| Crystal | System | Functional | Remark | QTAIM charge on the reacting P atom at the transition state [e] | QTAIM charge on the reacting In atom at the transition state [e] | QTAIM charge on the reacting Sb atom at the transition state [e] | QTAIM charge on the reacting H atom at the transition state [e] |
|---|---|---|---|---|---|---|---|
| bare InP(110) | reaction SbH3(g) → SbH2* + H* (dissociative adsorption; SbH2 goes to the In atom and H to the P atom) at two bonded surface atoms (bare In and bare P), simulation box cross-sectional area: 1.47 nm2 | r²SCAN+rVV10 | charges from the smooth valence density | -0.76 | 0.82 | 0.53 | -0.06 |